At the HSE06 level, Hg3RhSe2F5 (space group Cm) shows a calculated E_gap of 2.7 eV.

At the HSE06 level, CuScTe2 (space group P3m1) shows a calculated E_gap of 0.8 eV.

According to r2SCAN+rVV10, KScS2 (space group R-3m) has a calculated E_gap of 2.1 eV.

At the r2SCAN level, Hf2Mo3Zn (space group P4/mmm) shows a calculated E_gap of 0.0 eV.

According to HSE06, Ga2HfSe4 (space group P-3m1) has a calculated E_gap of 0.9 eV.

At the r2SCAN+rVV10 level, Li5InO4 (space group P2/m) shows a calculated E_gap of 4.0 eV.

According to r2SCAN+rVV10, K5V3F20 (space group P-1) has a calculated E_gap of 2.2 eV.

According to r2SCAN+rVV10, BaI3Br3 (space group Fmm2) has a calculated E_gap of 1.0 eV.

At the HSE06 level, TaTlP2 (space group I4/mcm) shows a calculated E_gap of 0.0 eV.

At the r2SCAN+rVV10 level, silicon dibromide (space group Pnma) shows a calculated E_gap of 1.9 eV.

According to PBEsol, Ni3CdInS2 (space group R-3m) has a calculated E_gap of 0.0 eV.

According to HSE06, monoclinic barium bismuthate (space group C2/m) has a calculated E_gap of 0.9 eV.

According to HSE06, ZrO2SCl4 (space group P-1) has a calculated E_gap of 3.4 eV.

According to HSE06, CaLu2O4 (space group Pnma) has a calculated E_gap of 5.3 eV.

According to DD-r2SCANH with spin-orbit coupling, bismuth(III) oxide (space group C2/m) has a calculated E_gap of 2.6 eV. Experiment gives Bi2O3 (phase not stated) a band gap of 2.8 eV (300 K, direct).

At the HSE06 level, ordered CaSn0.5Ge0.5Te2 (space group Cmc2_1) shows a calculated E_gap of 1.0 eV.

At the HSE06 level, B1 magnesium sulfide shows a calculated E_gap of 3.8 eV.

According to HSE06, Cd2Ti3O8 (space group C2/m) has a calculated E_gap of 4.1 eV.

At the HSE06 level, LiIO3 (space group Pna21) shows a calculated E_gap of 5.3 eV. When LiIO3 (P63) is measured, the band gap is 4.0 eV (298 K).

According to HSE06, Tl2SnO3 (space group Pnma) has a calculated E_gap of 1.8 eV.

According to r2SCAN, CsVWO6 (space group Ima2) has a calculated E_gap of 2.8 eV.

At the r2SCAN+rVV10 level, ordered HgWTe0.5Se1.5 (space group P3m1) (ISPIN = 1) shows a calculated E_gap of 1.0 eV.

At the HSE06 level, RbMoO3F (space group P2) shows a calculated E_gap of 4.6 eV.

According to HSE06, Ti17O24S10 (space group C2) has a calculated E_gap of 1.4 eV.

According to vdW-DF3-opt2, Li4AgH3 (space group I4mm) has a calculated E_gap of 0.0 eV.

At the HSE06 level, LiCu5Be(BF4)F12 (space group P-1) shows a calculated E_gap of 4.5 eV.

At the r2SCAN level, NaSbSCl2 (space group Cmcm) shows a calculated E_gap of 2.5 eV.

At the HSE06 level, KH3Se2 (space group Cm) shows a calculated E_gap of 4.0 eV.

According to GW (G₀W₀@r2SCAN), Sr2Cd3O5 (space group R3m) (start: r²SCAN) has a calculated E_gap of 2.2 eV.

According to HSE06, CsPtI5 (space group C2/m) has a calculated E_gap of 1.0 eV.

At the HSE06 level, ditellurium pentoxide (space group P2_1) shows a calculated E_gap of 3.2 eV.

According to r2SCAN+rVV10, Cs2K2CdP2 (space group R-3m) has a calculated E_gap of 1.0 eV.